{"compound": "TiSb₃P₆O₂₄", "space_group": "R3", "method": "r2SCAN+U", "maximum sphere-projected spin moment [μB]": 0.19}
{"compound": "FeBi₃O₆", "space_group": "Cmc2₁", "method": "r2SCAN+U", "maximum sphere-projected spin moment [μB]": 3.71, "average spin splitting within 1 eV below the valence band maximum [eV]": 0.027, "average spin splitting within 1 eV above the conduction band minimum [eV]": 0.016}
{"compound": "Cu₃OF₅", "space_group": "P1̄", "method": "r2SCAN", "maximum sphere-projected spin moment [μB]": 0.97}
{"compound": "Sr3CaNi2W2O12", "space_group": "P1", "method": "r2SCAN+U", "maximum sphere-projected spin moment [μB]": 1.71}
{"compound": "In₃Au₁₂Mn", "space_group": "P4/mmm", "method": "r2SCAN", "maximum sphere-projected spin moment [μB]": 4.38}
{"compound": "Y5CoTe2", "space_group": "Pnma", "method": "r2SCAN+rVV10", "maximum sphere-projected spin moment [μB]": 1.15, "ΔE (lowest non-altermagnetic order minus lowest altermagnetic order) [meV per magnetic atom]": -34}
{"compound": "CoMnP₂", "space_group": "P2₁/m", "method": "r2SCAN", "maximum sphere-projected spin moment [μB]": 1.77}
{"compound": "RuSrRa₂O₆", "space_group": "Fm3̄m", "method": "r2SCAN", "maximum sphere-projected spin moment [μB]": 1.06}
{"compound": "Ra2GdUO6", "space_group": "Fm-3m", "method": "r2SCAN+U", "maximum sphere-projected spin moment [μB]": 6.84}
{"compound": "HfMnSb₂O₈", "space_group": "Cmmm", "method": "r2SCAN+U", "maximum sphere-projected spin moment [μB]": 4.22}
{"compound": "Np₂CaSrO₈", "space_group": "C2/m", "method": "r2SCAN+U", "maximum sphere-projected spin moment [μB]": 0.99}
{"compound": "AlCoCrB₂", "space_group": "Amm2", "method": "r2SCAN", "maximum sphere-projected spin moment [μB]": 0.89}
{"compound": "ordered Sr₁.₅Ca₀.₅Bi", "space_group": "Ibam", "method": "r2SCAN+rVV10", "maximum sphere-projected spin moment [μB]": 0.24}
{"compound": "CuTiP₂O₈", "space_group": "P2₁/m", "method": "r2SCAN+U", "maximum sphere-projected spin moment [μB]": 0.75}
{"compound": "Zn₉Ti₂Hf", "space_group": "R3̄m", "method": "r2SCAN", "maximum sphere-projected spin moment [μB]": 0.99}
{"compound": "AgCrTiS4", "space_group": "I212121", "method": "r2SCAN", "maximum sphere-projected spin moment [μB]": 2.76, "ΔE (lowest non-altermagnetic order minus lowest altermagnetic order) [meV per magnetic atom]": -33}
{"compound": "Ga₂Fe₂CaC", "space_group": "P4/mmm", "method": "r2SCAN", "maximum sphere-projected spin moment [μB]": 1.99, "ΔE (lowest non-altermagnetic order minus lowest altermagnetic order) [meV per magnetic atom]": -81}
{"compound": "RuSr₂TlO₆", "space_group": "C2/m", "method": "r2SCAN", "maximum sphere-projected spin moment [μB]": 1.59}
{"compound": "Pd₁₂Cr₃Mg", "space_group": "P4/mmm", "method": "r2SCAN", "maximum sphere-projected spin moment [μB]": 3.46}
{"compound": "VCo2Zn", "space_group": "Fm-3m", "method": "r2SCAN", "maximum sphere-projected spin moment [μB]": 1.35}
{"compound": "Zr4FeCoAs2", "space_group": "Pm", "method": "r2SCAN", "maximum sphere-projected spin moment [μB]": 2.17}
{"compound": "V₃MgSr₄O₁₂", "space_group": "I4/mmm", "method": "r2SCAN+U", "maximum sphere-projected spin moment [μB]": 0.71}
{"compound": "Ni₂CuF₆", "space_group": "P4₂/mnm", "method": "r2SCAN+U", "maximum sphere-projected spin moment [μB]": 1.74, "average spin splitting within 1 eV below the valence band maximum [eV]": 0.050, "average spin splitting within 1 eV above the conduction band minimum [eV]": 0.068, "ΔE (lowest non-altermagnetic order minus lowest altermagnetic order) [meV per magnetic atom]": 2.9}
{"compound": "zinc-blende cobaltous oxide", "space_group": "F4̄3m", "measured": "CoO (Fm-3m): ordered moment = 3.8 μB (for Co, bulk)", "method": "r2SCAN+U", "maximum sphere-projected spin moment [μB]": 2.44}
{"compound": "RuAgF₅", "space_group": "C2/c", "method": "r2SCAN", "maximum sphere-projected spin moment [μB]": 1.13, "ΔE (lowest non-altermagnetic order minus lowest altermagnetic order) [meV per magnetic atom]": -1.3}
{"compound": "W₂EuRbO₈", "space_group": "C2/c", "method": "r2SCAN", "maximum sphere-projected spin moment [μB]": 5.94}
{"compound": "Na3Ni2FeO6", "space_group": "C2/m", "method": "r2SCAN+U", "maximum sphere-projected spin moment [μB]": 3.97}
{"compound": "PtNiLa₂O₆", "space_group": "P2₁/c", "method": "r2SCAN+U", "maximum sphere-projected spin moment [μB]": 1.67, "ΔE (lowest non-altermagnetic order minus lowest altermagnetic order) [meV per magnetic atom]": -7.1}
{"compound": "Ca2PdF6", "space_group": "P42/mnm", "method": "r2SCAN", "maximum sphere-projected spin moment [μB]": 1.45, "ΔE (lowest non-altermagnetic order minus lowest altermagnetic order) [meV per magnetic atom]": -1.3}
{"compound": "Mn₃Hf₂Ge", "space_group": "P6₃/mmc", "method": "r2SCAN", "maximum sphere-projected spin moment [μB]": 3.15, "ΔE (lowest non-altermagnetic order minus lowest altermagnetic order) [meV per magnetic atom]": -101}
{"compound": "CrB₂O₄", "space_group": "C2/c", "method": "r2SCAN+U", "maximum sphere-projected spin moment [μB]": 3.14}
{"compound": "Fr2NaCrH6", "space_group": "P-3m1", "method": "r2SCAN", "maximum sphere-projected spin moment [μB]": 2.18}